DFT results

According to PET-OMat-S (machine-learned potential), Mg4PdZn2 (R-3m) has a lowest ω_opt(Γ) (< 0 if imaginary) of 75.22 cm-1.
According to PET-OMAD-S (machine-learned potential), Y2Pt6Si (R-3m) has a lowest ω_opt(Γ) (< 0 if imaginary) of 52.63 cm-1.
According to SevenNet-l3i5 (machine-learned potential), InGa4As5 (I-4m2) has a lowest ω_opt(Γ) (< 0 if imaginary) of 49.51 cm-1.
At the vdW-DF-C09 level, Ca4PtAu (P4/mmm) shows a lowest ω_opt(Γ) (< 0 if imaginary) of 57.09 cm-1.
According to EAM (force field), PtCuAl (F-43m) has a lowest ω_opt(Γ) (< 0 if imaginary) of 181.9 cm-1.
According to GGA-PBEsol, Hf5In3 (P4/mmm) has a lowest ω_opt(Γ) (< 0 if imaginary) of 42.65 cm-1.
According to PET-OMAD-S (machine-learned potential), Sc6Ge2PTe3 (C2/m) has a lowest ω_opt(Γ) (< 0 if imaginary) of 90.74 cm-1.
According to PET-OMat-S (machine-learned potential), Nb4Rh (R-3m) has a lowest ω_opt(Γ) (< 0 if imaginary) of 134.2 cm-1.
According to GGA-PBEsol, Ti3TaIn2 (P4/mmm) has a lowest ω_opt(Γ) (< 0 if imaginary) of 95.10 cm-1.
According to MACE-MPA-0 (machine-learned potential), ScAuIn (P-6m2) has a lowest ω_opt(Γ) (< 0 if imaginary) of 39.47 cm-1.
According to GGA-PBEsol, Rh3Ni7 (C2/m) has a lowest ω_opt(Γ) (< 0 if imaginary) of 106.8 cm-1.
At the LDA level, Bi2AsS (R-3m) shows a lowest ω_opt(Γ) (< 0 if imaginary) of 51.65 cm-1.
According to PET-MAD-S 1.6 (machine-learned potential), RhPd2In6 (P-3m1) has a lowest ω_opt(Γ) (< 0 if imaginary) of 38.95 cm-1.
At the GGA-PBEsol level, Mn8Co (I4/mmm) (remark: not the ground state; doubtful) shows a lowest ω_opt(Γ) (< 0 if imaginary) of 124.9 cm-1.
According to GGA-PBEsol, Ti5Ru (P4/mmm) has a lowest ω_opt(Γ) (< 0 if imaginary) of 107.8 cm-1.
According to GGA-PBEsol, MgSnPAs (Cc) has a lowest ω_opt(Γ) (< 0 if imaginary) of 65.45 cm-1.
According to GGA-PBEsol, RaCd2P2 (P-3m1) has a lowest ω_opt(Γ) (< 0 if imaginary) of 65.51 cm-1.
According to GGA-PBEsol, BaSrPtGe (R3m) has a lowest ω_opt(Γ) (< 0 if imaginary) of 66.37 cm-1.
According to PET-OMat-S (machine-learned potential), ZrNi5B2 (Immm) has a lowest ω_opt(Γ) (< 0 if imaginary) of 111.2 cm-1.
At the MACE-MPA-0+D3(BJ) (machine-learned potential) level, CaSnTeO6 (P312) shows a lowest ω_opt(Γ) (< 0 if imaginary) of 129.2 cm-1.
At the GGA-PBEsol level, Au3CuIn2Sn6 (P-3m1) shows a lowest ω_opt(Γ) (< 0 if imaginary) of 26.14 cm-1.
At the PET-MAD-S 1.6 (machine-learned potential) level, Ba2ZnNAs (P21/m) shows a lowest ω_opt(Γ) (< 0 if imaginary) of 58.20 cm-1.
According to SevenNet-l3i5 (machine-learned potential), Hg3Zn2Te5 (C2) has a lowest ω_opt(Γ) (< 0 if imaginary) of 23.23 cm-1.
According to PET-OMat-S (machine-learned potential), Zr2TaFe (P4mm) has a lowest ω_opt(Γ) (< 0 if imaginary) of 78.10 cm-1.
According to GGA-PBEsol, Mg2SnSiAs4 (I-4) has a lowest ω_opt(Γ) (< 0 if imaginary) of 62.90 cm-1.
At the PET-OMAD-S (machine-learned potential) level, Nb11Mo (Cmmm) shows a lowest ω_opt(Γ) (< 0 if imaginary) of 107.1 cm-1.
According to Stillinger-Weber (force field), Cd2HgSSe2 (Cmc21) has a lowest ω_opt(Γ) (< 0 if imaginary) of 64.89 cm-1.
According to GGA-PBEsol, ZrPtSi (P-62m) has a lowest ω_opt(Γ) (< 0 if imaginary) of 66.64 cm-1.
According to MACE-MPA-0+D3(BJ) (machine-learned potential), SrZnO2 (P3121) has a lowest ω_opt(Γ) (< 0 if imaginary) of 39.81 cm-1.
At the GGA-PBEsol level, Li2HgHF6 (C2/m) shows a lowest ω_opt(Γ) (< 0 if imaginary) of 103.9 cm-1.
According to GGA-PBEsol, RuRhPtAl3 (Amm2) has a lowest ω_opt(Γ) (< 0 if imaginary) of 111.3 cm-1.
At the PET-OMAD-S (machine-learned potential) level, TaAsTe (Immm) shows a lowest ω_opt(Γ) (< 0 if imaginary) of 82.18 cm-1.